fcc Ir(100) with 4.2 × 10¹⁴ O atoms/cm², randomly deposited and annealed (mean of 2 samples, 118 Å² surface cell) was studied in r2SCAN (remark: not checked against measurements), where its fraction of reflected electrons with conserved in-plane wavevector equals 0.43 and its interband reflection probability of electrons equals 0.38.
Al-terminated CsCl-type NiAl(100) with one adsorbed Al atom per cell (131 Å² surface cell) was studied in r2SCAN (remark: not checked against measurements), where its fraction of reflected electrons with conserved in-plane wavevector equals 0.69 and its interband reflection probability of electrons equals 0.03.
Within r2SCAN, (111)-oriented cubic L12 Al3Lu at a coverage of one carbon adatom per cell (120 Å² surface cell) (remark: not checked against measurements) is found to have a fraction of reflected electrons with conserved in-plane wavevector of 0.57 and an interband reflection probability of electrons of 0.29.
bcc W(110) with one surface W vacancy per cell (114 Å² surface cell) was studied in r2SCAN (remark: not checked against measurements), where its fraction of reflected electrons with conserved in-plane wavevector equals 0.63 and its interband reflection probability of electrons equals 0.21.
hcp Ru(10-10) roughened by 0.5 monolayer of its own atoms on random lattice sites (mean of 2 samples, cut with its top layer 0.78 Å above the next, 92 Å² surface cell) was studied in r2SCAN (remark: not checked against measurements), where its fraction of reflected electrons with conserved in-plane wavevector equals 0.33 and its interband reflection probability of electrons equals 0.59.
Within r2SCAN, bcc Mo(110) with a single Ti adatom per supercell (112 Å² surface cell) (remark: not checked against measurements) is found to have a fraction of reflected electrons with conserved in-plane wavevector of 0.60 and an interband reflection probability of electrons of 0.28.
Within r2SCAN, O/Rh(110) (fcc) with one O adatom per cell (123 Å² surface cell) (remark: not checked against measurements) is found to have a fraction of reflected electrons with conserved in-plane wavevector of 0.78 and an interband reflection probability of electrons of 0.32.
Os2Al3-type Ru2Al3(110) with 7.7 O atoms per nm², deposited at random and annealed (mean of 2 samples, 155 Å² surface cell) was studied in r2SCAN (remark: not checked against measurements), where its fraction of reflected electrons with conserved in-plane wavevector equals 0.54 and its interband reflection probability of electrons equals 0.51.